BiCuO4 (Cmmm), +0.5% biaxial strain in the (001) plane
functional: MGGAC
density of states within about 0.2 eV of the Fermi level: 0.393 states/eV per atom

CdYSn2 (P4/mmm)
functional: LDA
density of states within about 0.2 eV of the Fermi level: 0.413 states/eV per atom
mean Fermi velocity: 7.391 10⁵ m/s

Ta2WSiC4 (P3m1)
functional: SCAN
density of states within about 0.2 eV of the Fermi level: 0.459 states/eV per atom

BaLa (Cmmm)
functional: r2SCAN+D3(BJ)
density of states within about 0.2 eV of the Fermi level: 1.836 states/eV per atom
mean Fermi velocity: 2.503 10⁵ m/s
Drude plasma energy (mean over directions): 3.471 eV
resistivity times mean free path, ρλ (mean over directions): 17.00 10⁻¹⁶ Ω m²

Ga3AlAs3N (Pmm2)
functional: LDA
density of states within about 0.2 eV of the Fermi level: 0.039 states/eV per atom

Mg4RhAg (P4/mmm)
functional: HSE06
density of states within about 0.2 eV of the Fermi level: 0.226 states/eV per atom

AgPdSn2 (P4/mmm), on the lattice of AgInSn2
functional: BLYP
density of states within about 0.2 eV of the Fermi level: 0.500 states/eV per atom
mean Fermi velocity: 5.643 10⁵ m/s

hexagonal close-packed titanium, +2% uniaxial strain along [0001]
functional: LDA
density of states within about 0.2 eV of the Fermi level: 1.150 states/eV per atom
mean Fermi velocity: 2.677 10⁵ m/s
energy relative to the unstrained cell: 3.047 meV/atom
uniaxial stress, positive in tension: 2.777 GPa